GaN (gallium nitride), B replacing Ga, neutral, defect concentration 1 × 10²⁰ cm⁻³ by PBEsol (partly with r2SCAN force constants) + T-matrix and Boltzmann transport (remark: the same calculation in r2SCAN missed its lab check; from a small supercell, whose images affect the defect strongly) → in-plane (⊥ c) lattice thermal conductivity at 300 K 148 W m⁻¹ K⁻¹, lattice contribution to the thermal conductivity in the c direction at 300 K 142 W m⁻¹ K⁻¹
3C-silicon carbide, Ti replacing C, q = +2, Ti relaxed into a vacancy–Ti_i-like complex, phonon–electron scattering omitted, n_def = 1 × 10^20 cm^-3 by PBEsol (partly with r2SCAN force constants) + T-matrix and Boltzmann transport (remark: the same calculation in r2SCAN missed its lab check on dopants that give free carriers; the defect's scattering is probably a little low; may not be converged in the phonon mesh; from a small supercell, whose images affect the defect strongly) → κ_lat at 300 K with the defect modeled as a pure force-constant perturbation 185 W m⁻¹ K⁻¹
GaP (gallium phosphide), Ge replacing P, charge state -1, free-carrier scattering neglected by HSE06 (partly with r2SCAN force constants) + T-matrix and Boltzmann transport (remark: the same calculation in r2SCAN missed its lab check on dopants that give free carriers; the defect's scattering is probably a little low) → κ_ph (T = 300 K, n_def = 1 × 10¹⁷ cm⁻³) 114 W m⁻¹ K⁻¹, κ_ph (T = 300 K, n_def = 1 × 10¹⁸ cm⁻³) 112 W m⁻¹ K⁻¹, lattice thermal conductivity at 300 K for a defect concentration of 1 × 10¹⁹ cm⁻³ 101 W m⁻¹ K⁻¹, κ_L at 300 K with 1 × 10²⁰ defects/cm³ 64.2 W m⁻¹ K⁻¹, phonon heat conductivity for 1 × 10²¹ defects per cubic centimeter at 300 K 30.0 W m⁻¹ K⁻¹
argutite (germanium dioxide), As replacing Ge, +1 charge state, 1 × 10²⁰ defects per cm³, excluding scattering by free carriers, isotropic average by HSE06 (partly with r2SCAN force constants) + T-matrix and Boltzmann transport (remark: the same calculation in r2SCAN missed its lab check on dopants that give free carriers; the defect's scattering is probably a little low; the change in the bonds probably reaches beyond the atoms calculated) → κ_L (300 K, boundary MFP 20 nm) 14.7 W m⁻¹ K⁻¹, κ_L (300 K, boundary MFP 100 nm) 26.7 W m⁻¹ K⁻¹, κ_L (300 K, boundary MFP 1000 nm) 41.0 W m⁻¹ K⁻¹
Ge (germanium), substitutional Te impurity, charge state +2, free-carrier scattering neglected, defect concentration 1 × 10²⁰ cm⁻³ by HSE06 (partly with r2SCAN force constants) + T-matrix and Boltzmann transport (remark: the same calculation in r2SCAN missed its lab check on dopants that give free carriers; from a small supercell, whose images affect the defect strongly) → lattice thermal conductivity κ_L at 300 K in the mass-only approximation for defect scattering 56.1 W m⁻¹ K⁻¹, κ_lat at 300 K with the defect modeled as a pure force-constant perturbation 55.3 W m⁻¹ K⁻¹
C [Fd-3m], Ag on C's site, neutral, 3 unpaired electrons, 1e20 defects/cm³ by PBEsol (partly with r2SCAN force constants) + T-matrix and Boltzmann transport (remark: the same calculation in r2SCAN missed its lab check; leaves out scattering by the defect's spin or reorientation; from a small supercell, whose images affect the defect strongly) → κ_L (300 K, boundary MFP 20 nm) 64.2 W m⁻¹ K⁻¹, κ_L (300 K, boundary MFP 100 nm) 175 W m⁻¹ K⁻¹, κ_L (300 K, boundary MFP 1000 nm) 333 W m⁻¹ K⁻¹
zinc-blende GeSi [F-43m], In on Ge's site, ordered model, charge -1, no free-carrier scattering, 1e20 defects/cm³ by HSE06 (partly with r2SCAN force constants) + T-matrix and Boltzmann transport (remark: the same calculation in r2SCAN missed its lab check on dopants that give free carriers; the real, disordered material conducts heat much less well) → lattice thermal conductivity κ_L at 300 K in the mass-only approximation for defect scattering 89.6 W m⁻¹ K⁻¹, κ_lat at 300 K with the defect modeled as a pure force-constant perturbation 90.5 W m⁻¹ K⁻¹
MgO (magnesium oxide), Zn replacing Mg, neutral, defect concentration 1 × 10²⁰ cm⁻³ by HSE06 (partly with r2SCAN force constants) + T-matrix and Boltzmann transport (remark: the same calculation in r2SCAN missed its lab check) → κ_L (300 K, boundary MFP 20 nm) 18.3 W m⁻¹ K⁻¹, κ_L (300 K, boundary MFP 100 nm) 28.8 W m⁻¹ K⁻¹, κ_L (300 K, boundary MFP 1000 nm) 38.2 W m⁻¹ K⁻¹
AlN (aluminum nitride), Bi replacing Al, neutral, defect concentration 1 × 10²⁰ cm⁻³ by HSE06 (partly with r2SCAN force constants) + T-matrix and Boltzmann transport (remark: the same calculation in r2SCAN missed its lab check) → in-plane (⊥ c) lattice thermal conductivity at 300 K 93.9 W m⁻¹ K⁻¹, lattice contribution to the thermal conductivity in the c direction at 300 K 97.8 W m⁻¹ K⁻¹
α-gallium oxide [No. 167], Li interstitial defect, charge state +1, free-carrier scattering neglected, defect concentration 1 × 10²⁰ cm⁻³ by PBEsol (partly with r2SCAN force constants) + T-matrix and Boltzmann transport (remark: the same calculation in r2SCAN missed its lab check on dopants that give free carriers; the defect's scattering is probably a little low) → in-plane (⊥ c) lattice thermal conductivity at 300 K 14.1 W m⁻¹ K⁻¹, lattice contribution to the thermal conductivity in the c direction at 300 K 14.5 W m⁻¹ K⁻¹
Si (silicon), substitutional Fe impurity, charge state -1, 1 unpaired electron, free-carrier scattering neglected by PBEsol (partly with r2SCAN force constants) + T-matrix and Boltzmann transport (remark: the same calculation in r2SCAN missed its lab check on dopants that give free carriers; leaves out scattering by the defect's spin or reorientation; rough, as its electronic state depends on the k-points) → κ_ph (T = 300 K, n_def = 1 × 10¹⁷ cm⁻³) 128 W m⁻¹ K⁻¹, κ_ph (T = 300 K, n_def = 1 × 10¹⁸ cm⁻³) 117 W m⁻¹ K⁻¹, lattice thermal conductivity at 300 K for a defect concentration of 1 × 10¹⁹ cm⁻³ 87.1 W m⁻¹ K⁻¹, κ_L at 300 K with 1 × 10²⁰ defects/cm³ 41.7 W m⁻¹ K⁻¹
BN (boron nitride) [No. 216], Cl replacing N, charge state +2, free-carrier scattering neglected by HSE06 (partly with r2SCAN force constants) + T-matrix and Boltzmann transport (remark: the same calculation in r2SCAN missed its lab check on dopants that give free carriers; the defect's scattering is probably a little low; from a small supercell, whose images affect the defect strongly) → κ_ph (T = 300 K, n_def = 1 × 10¹⁷ cm⁻³) 903 W m⁻¹ K⁻¹, κ_ph (T = 300 K, n_def = 1 × 10¹⁸ cm⁻³) 887 W m⁻¹ K⁻¹, lattice thermal conductivity at 300 K for a defect concentration of 1 × 10¹⁹ cm⁻³ 777 W m⁻¹ K⁻¹, κ_L at 300 K with 1 × 10²⁰ defects/cm³ 475 W m⁻¹ K⁻¹, phonon heat conductivity for 1 × 10²¹ defects per cubic centimeter at 300 K 207 W m⁻¹ K⁻¹
cubic BAs [F-43m], interstitial Li, charge +1, no free-carrier scattering, 1e20 defects/cm³ by HSE06 (partly with r2SCAN force constants) + T-matrix and Boltzmann transport (remark: the same calculation in r2SCAN missed its lab check on dopants that give free carriers) → phonon thermal conductivity at 300 K including only the defect's force-constant perturbation and not its mass 354 W m⁻¹ K⁻¹
ZnInGaO4 (indium gallium zinc oxide) [No. 160], Y replacing In, ordered host, 1×10²⁰ defects per cm³ in charge state 0 by PBEsol (partly with r2SCAN force constants) + T-matrix and Boltzmann transport (remark: the same calculation in r2SCAN missed its lab check; the real, disordered material conducts heat much less well) → in-plane (⊥ c) lattice thermal conductivity at 300 K 24.8 W m⁻¹ K⁻¹, lattice contribution to the thermal conductivity in the c direction at 300 K 18.3 W m⁻¹ K⁻¹
zinc-blende GaAs [F-43m], B on As's site, charge -2, no free-carrier scattering by PBEsol (partly with r2SCAN force constants) + T-matrix and Boltzmann transport (remark: the same calculation in r2SCAN missed its lab check on dopants that give free carriers; the defect's scattering is probably a little low) → κ_ph (T = 300 K, n_def = 1 × 10¹⁷ cm⁻³) 35.9 W m⁻¹ K⁻¹, κ_ph (T = 300 K, n_def = 1 × 10¹⁸ cm⁻³) 35.8 W m⁻¹ K⁻¹, lattice thermal conductivity at 300 K for a defect concentration of 1 × 10¹⁹ cm⁻³ 34.5 W m⁻¹ K⁻¹, κ_L at 300 K with 1 × 10²⁰ defects/cm³ 27.6 W m⁻¹ K⁻¹, phonon heat conductivity for 1 × 10²¹ defects per cubic centimeter at 300 K 14.3 W m⁻¹ K⁻¹
zinc-blende AlP [F-43m], Mo on Al's site, charge +1, 2 unpaired electrons, no free-carrier scattering, 1e20 defects/cm³ by HSE06 (partly with r2SCAN force constants) + T-matrix and Boltzmann transport (remark: the same calculation in r2SCAN missed its lab check on dopants that give free carriers; the defect's scattering is probably a little low; leaves out scattering by the defect's spin or reorientation) → κ_lat at 300 K with the defect modeled as a pure force-constant perturbation 80.3 W m⁻¹ K⁻¹
AlSb (aluminum antimonide), P replacing Sb, neutral, defect concentration 1 × 10²⁰ cm⁻³ by PBEsol (partly with r2SCAN force constants) + T-matrix and Boltzmann transport (remark: the same calculation in r2SCAN missed its lab check) → κ_L (300 K, boundary MFP 20 nm) 3.81 W m⁻¹ K⁻¹, κ_L (300 K, boundary MFP 100 nm) 7.69 W m⁻¹ K⁻¹, κ_L (300 K, boundary MFP 1000 nm) 15.3 W m⁻¹ K⁻¹
β-silicon nitride, In replacing Si, In relaxed into a vacancy–In_i-like complex with q = -3, phonon–electron scattering omitted, directional avg. by r2SCAN + T-matrix and Boltzmann transport (remark: this method missed its lab check on dopants that give free carriers; the defect's scattering is probably a little low; this method makes the pure crystal's conductivity far too high) → κ_ph (T = 300 K, n_def = 1 × 10¹⁷ cm⁻³) 203 W m⁻¹ K⁻¹, κ_ph (T = 300 K, n_def = 1 × 10¹⁸ cm⁻³) 192 W m⁻¹ K⁻¹, lattice thermal conductivity at 300 K for a defect concentration of 1 × 10¹⁹ cm⁻³ 144 W m⁻¹ K⁻¹, κ_L at 300 K with 1 × 10²⁰ defects/cm³ 59.4 W m⁻¹ K⁻¹
m-zirconia, F replacing O, threefold-coordinated O site, +1 charge state, free-carrier scattering neglected, directionally averaged by r2SCAN + T-matrix and Boltzmann transport (remark: this method missed its lab check on dopants that give free carriers; the defect's scattering is probably a little low; the host's anharmonic force constants fit less well than usual) → κ_ph (T = 300 K, n_def = 1 × 10¹⁷ cm⁻³) 10.8 W m⁻¹ K⁻¹, κ_ph (T = 300 K, n_def = 1 × 10¹⁸ cm⁻³) 10.8 W m⁻¹ K⁻¹, lattice thermal conductivity at 300 K for a defect concentration of 1 × 10¹⁹ cm⁻³ 10.7 W m⁻¹ K⁻¹, κ_L at 300 K with 1 × 10²⁰ defects/cm³ 10.4 W m⁻¹ K⁻¹, phonon heat conductivity for 1 × 10²¹ defects per cubic centimeter at 300 K 8.56 W m⁻¹ K⁻¹
wurtzite beryllium oxide [No. 186], B replacing Be, defect charge -1, B in a relaxed off-site position, scattering by free carriers excluded, 1e20 defects per cm³, mean over crystal directions by PBEsol (partly with r2SCAN force constants) + T-matrix and Boltzmann transport (remark: the same calculation in r2SCAN missed its lab check on dopants that give free carriers; the defect's scattering is probably a little low) → κ_lat at 300 K with the defect modeled as a pure force-constant perturbation 146 W m⁻¹ K⁻¹
cassiterite (tin dioxide), C replacing Sn, q = 0, C displaced into an interstitial–vacancy-like geometry, n_def = 1 × 10²⁰ cm⁻³ by r2SCAN + T-matrix and Boltzmann transport (remark: this method missed its lab check) → in-plane (⊥ c) lattice thermal conductivity at 300 K 21.4 W m⁻¹ K⁻¹, lattice contribution to the thermal conductivity in the c direction at 300 K 29.0 W m⁻¹ K⁻¹
bixbyite indium oxide [No. 206], P replacing O, charge state +1, off-center P, free-carrier scattering neglected, defect concentration 1×10²⁰ cm⁻³ by HSE06 (partly with r2SCAN force constants) + T-matrix and Boltzmann transport (remark: the same calculation in r2SCAN missed its lab check on dopants that give free carriers; the defect's scattering is probably a little low) → κ_lat at 300 K with the defect modeled as a pure force-constant perturbation 10.3 W m⁻¹ K⁻¹
wurtzite InN [P63mc], Al on In's site, neutral, averaged over directions by PBEsol (partly with r2SCAN force constants) + T-matrix and Boltzmann transport (remark: the same calculation in r2SCAN missed its lab check; the host's gap nearly or wholly closes in this functional) → κ_ph (T = 300 K, n_def = 1 × 10¹⁷ cm⁻³) 112 W m⁻¹ K⁻¹, κ_ph (T = 300 K, n_def = 1 × 10¹⁸ cm⁻³) 110 W m⁻¹ K⁻¹, lattice thermal conductivity at 300 K for a defect concentration of 1 × 10¹⁹ cm⁻³ 98.8 W m⁻¹ K⁻¹, κ_L at 300 K with 1 × 10²⁰ defects/cm³ 63.2 W m⁻¹ K⁻¹, phonon heat conductivity for 1 × 10²¹ defects per cubic centimeter at 300 K 24.7 W m⁻¹ K⁻¹
InAs (indium arsenide), Fe replacing In, neutral defect with 5 unpaired electrons, concentration 1 × 10²⁰ cm⁻³ by HSE06 (partly with r2SCAN force constants) + T-matrix and Boltzmann transport (remark: the same calculation in r2SCAN missed its lab check; leaves out scattering by the defect's spin or reorientation) → lattice thermal conductivity κ_L at 300 K in the mass-only approximation for defect scattering 23.8 W m⁻¹ K⁻¹, κ_lat at 300 K with the defect modeled as a pure force-constant perturbation 22.6 W m⁻¹ K⁻¹
zinc-blende BP [F-43m], Mo on B's site, charge -1, no free-carrier scattering, 1e20 defects/cm³ by HSE06 (partly with r2SCAN force constants) + T-matrix and Boltzmann transport (remark: the same calculation in r2SCAN missed its lab check on dopants that give free carriers; from a small supercell, whose images affect the defect strongly) → lattice thermal conductivity κ_L at 300 K in the mass-only approximation for defect scattering 162 W m⁻¹ K⁻¹, κ_lat at 300 K with the defect modeled as a pure force-constant perturbation 239 W m⁻¹ K⁻¹
InP (indium phosphide), O replacing P, charge state -1, free-carrier scattering neglected by r2SCAN + T-matrix and Boltzmann transport (remark: this method missed its lab check on dopants that give free carriers; the defect's scattering is probably a little low) → κ_ph (T = 300 K, n_def = 1 × 10¹⁷ cm⁻³) 64.0 W m⁻¹ K⁻¹, κ_ph (T = 300 K, n_def = 1 × 10¹⁸ cm⁻³) 62.3 W m⁻¹ K⁻¹, lattice thermal conductivity at 300 K for a defect concentration of 1 × 10¹⁹ cm⁻³ 51.4 W m⁻¹ K⁻¹, κ_L at 300 K with 1 × 10²⁰ defects/cm³ 28.8 W m⁻¹ K⁻¹, phonon heat conductivity for 1 × 10²¹ defects per cubic centimeter at 300 K 13.3 W m⁻¹ K⁻¹